{"formula": "(001)-oriented SrRuO₃/P4mm-PbTiO₃/SrRuO₃ heterostructure with RuO₂-terminated electrodes under short-circuit boundary conditions", "case": "17 cation planes thick, ending in PbO, cubic perovskite SrRuO3 strained to fit the film, abrupt single-domain model, with Ba in place of all the outermost cations at its top interface, polarized toward the top interface, planes counted from the interface that the polarization points away from", "xc": "r2SCAN+rVV10", "remark": "not checked against measurements", "out-of-plane polar cation–anion displacement in cation layer 13 [Å]": 0.21, "out-of-plane polar cation–anion displacement in cation layer 14 [Å]": 0.18, "out-of-plane polar cation–anion displacement in cation layer 15 [Å]": 0.20, "out-of-plane polar cation–anion displacement in cation layer 16 [Å]": 0.16, "out-of-plane polar cation–anion displacement in cation layer 17 [Å]": 0.21}